Computed values

When NiNbGe (P4/nmm, tetragonal) is calculated with PBEsol, the product of resistivity and electron mean free path in the ab plane is 17.14 10⁻¹⁶ Ω m², the ρ_0 × λ (∥ c) is 7.419 10⁻¹⁶ Ω m², the Hill-averaged Poisson ratio is 0.321, the polycrystalline longitudinal elastic wave velocity v_l is 5.973 km s⁻¹, the polycrystalline shear wave velocity is 3.067 km s⁻¹ and the θ_D from elastic constants is 424.0 K. When Al3Pd2Y (P6/mmm, hexagonal) is calculated with PBEsol, the product of resistivity and electron mean free path in the ab plane is 12.81 10⁻¹⁶ Ω m², the ρ_0 × λ (∥ c) is 12.59 10⁻¹⁶ Ω m², the Hill-averaged Poisson ratio is 0.259, the polycrystalline longitudinal elastic wave velocity v_l is 5.952 km s⁻¹, the polycrystalline shear wave velocity is 3.393 km s⁻¹ and the θ_D from elastic constants is 434.9 K.